DFT results

SiH3SiHSiH3 adsorbed on Si-terminated C49-TiSi2(021) (axes a < c < b) / rev-vdW-DF2 / shortest bond from adsorbate Si to surface Ti: 2.84 Å / shortest bond from adsorbate H to surface Ti: 1.87 Å / shortest bond from adsorbate Si to surface Si: 2.31 Å / longest Si-H bond length within the adsorbate: 1.62 Å / longest Si-Si bond length within the adsorbate: 2.37 Å